bare W(110), reaction MoO2(acac)2 → MoO(acac)2* + O* (MoO2(acac)2 = bis(acetylacetonato)dioxomolybdenum) at a full inhibitor layer of acetic acid (bound by AcOH → C2H3O2* + ½ H2; 7.4 per nm²), 1.48 nm² cell, gas at 10 Pa by transition-state theory on optB88-vdW//r2SCAN+rVV10 (remark: not checked against measurements; from a constrained structure, not a true saddle; the inhibitors move aside, over an unknown barrier; with estimated vibrations) → lg(k/s⁻¹) for the reaction starting from the adsorbed state, 250 °C -35.5
amorphous Si$_{3}$N$_{4}$ surface with 4.3 F atoms and 4.3 NH groups per nm², (1-ethyl-1,4-cyclohexadiene)(ethylbenzene)ruthenium adsorbed, surface cell area 1.16 nm² by ωB97M-V//r2SCAN+rVV10 (remark: not checked against measurements; crowded by its periodic images; one patch of a glass that a learned potential made; the slab has a lower form) → molecular adsorption energy (negative if bound) -1.11 eV
Si(110), with one H on each top Si atom, reaction Si-H* + MoOCl4 → Si-Cl* + MoHOCl3, 1.25 nm² cell by rev-vdW-DF2//r2SCAN+rVV10 (remark: r2SCAN+rVV10 missed its lab check on barriers; an electron probably moves on adsorption; the path was followed in a higher electronic state) → surface reaction barrier starting from the adsorbed state 1.30 eV
amorphous HfO$_{2}$ surface with an OH density of 6.7 nm⁻², reaction [C6H5FN]* + HfCl4 → Cl* + [C6H5FN]HfCl3 at a full inhibitor layer of FC6H4NH2 (bound by FC6H4NH2 + OH* → C6H5NF* + H2O; 3.3 per nm²), less one molecule per cell,, surface cell area 1.19 nm² by r2SCAN+rVV10 (remark: not checked against measurements; one patch of a glass that a learned potential made) → ΔE$_{r}$ for non-interacting reactants going to non-interacting products -0.03 eV
clean ruthenium (0001) surface, H2O adsorbed on a full inhibitor layer of benzenethiol (bound by PhSH → C6H5S* + ½ H2; 1.9 per nm²), surface cell area 1.57 nm² by r2SCAN+rVV10 → shortest hydrogen–sulfur distance, from the molecule to the surface 2.34 Å, total Bader charge of the adsorbed molecule -0.03 e
TiN(111) covered by a complete O layer continuing the N sublattice, with H on one third of the O atoms, reaction O-H* + Hf(OtBu)4 → O-Hf(OtBu)3* + tBuOH (Hf(OtBu)4 = tetrakis(tert-butoxo)hafnium), surface cell area 1.62 nm² by RPBE//r2SCAN+rVV10 (remark: not checked against measurements; the gaseous product is hardly bound there) → reaction energy from the separated reactants to the adsorbed products 2.06 eV
clean copper (110) surface, tetrakis(dimethylamido)hafnium adsorbed on a full inhibitor layer of aniline (bound by aniline → C6H6N* + ½ H2; 3.7 per nm²), less one molecule per cell,, surface cell area 1.08 nm² by optB88-vdW//r2SCAN+rVV10 (remark: not checked against measurements) → molecular adsorption energy (negative if bound) -1.57 eV
amorphous SiO$_{2}$ surface with an OH density of 4.1 nm⁻², HfCl4 adsorbed on a full inhibitor layer of (dimethylamino)dimethyl(3,3,3-trifluoropropyl)silane (bound by SiMe2(C2H4CF3)(NMe2) + H* → SiC5H10F3* + C2H7N; 2.1 per nm²), less one molecule per cell,, surface cell area 1.45 nm² by optB88-vdW//r2SCAN+rVV10 (remark: not checked against measurements; one patch of a glass that a learned potential made; the slab has a lower form) → molecular adsorption energy (negative if bound) -1.00 eV
amorphous MoO$_{3}$ slab with a surface OH density of 4.1 per nm², modeling the native oxide on molybdenum, reaction Ru(EtCp)2 → C14H17Ru* + H* (by C-H scission; Ru(EtCp)2 = bis(ethylcyclopentadienyl)ruthenium) at a full inhibitor layer of acetic acid (bound by AcOH + OH* → C2H3O2* + H2O; 4.1 per nm²), surface cell area 1.46 nm² by r2SCAN+rVV10 (remark: not checked against measurements; a structure isn't fully relaxed; its electronic state is in doubt; one patch of a glass that a learned potential made; other bonds change too; the reference layer relaxed to a lower form) → surface reaction barrier starting from the adsorbed state 0.58 eV
clean molybdenum (110) surface, reaction Al(iBu)3 → Al(iBu)2* + iBu* (Al(iBu)3 = triisobutylaluminium) at a full inhibitor layer of aniline (bound by aniline → C6H6N* + ½ H2; 2.6 per nm²), less one molecule per cell,, surface cell area 1.54 nm² by optB88-vdW//r2SCAN+rVV10 (remark: not checked against measurements) → ΔE$_{TS}$ (vs. separated reactants) -1.30 eV, surface reaction barrier starting from the adsorbed state 0.56 eV, TS energy on the inhibited surface relative to that on the uninhibited surface, each at its best site 1.24 eV, reaction energy from the separated reactants to the adsorbed products -1.67 eV
amorphous Al$_{2}$O$_{3}$ surface with an OH density of 7.2 nm⁻², reaction MoCl5 → MoCl4* + Cl* at a full inhibitor layer of phenylphosphonic acid (bound by PhPO3H2 + OH* → PC6H6O3* + H2O; 3.6 per nm²), surface cell area 1.11 nm² by rev-vdW-DF2//r2SCAN+rVV10 (remark: not checked against measurements; a higher saddle may lie on the way; an unconfirmed saddle; one patch of a glass that a learned potential made; the slab has a lower form) → ΔE$_{TS}$ (vs. separated reactants) 2.21 eV, surface reaction barrier starting from the adsorbed state 3.04 eV, TS energy on the inhibited surface relative to that on the uninhibited surface, each at its best site 3.62 eV